DFT results

bare TiN(100) substrate compared with an amorphous Si3N4 substrate exposing 4.3 NH2 and 4.3 NH sites per nm², initial uptake of tricarbonyl(2,3-dimethylbutadiene)ruthenium after the inhibitor acetic acid (100 Pa; a full layer wherever it stays), precursor at 10 Pa | transition-state theory on r²SCAN+rVV10 (no better than guessing on published processes) (remark: this method missed its lab check on sticking probabilities; first steps on ideal surfaces, not a film's selectivity; one patch of a glass that a learned potential made; the slab has a lower form; this approach missed its lab check on selectivity; uptake on Si3N4 may be too low; uptake on TiN(100) may be too low) | log10(rate on TiN(100) / rate on Si3N4) at 150 °C: -21.3 | log10(rate on TiN(100) / rate on Si3N4) at 250 °C: -17.1 | log10(rate on TiN(100) / rate on Si3N4) at 350 °C: -14.0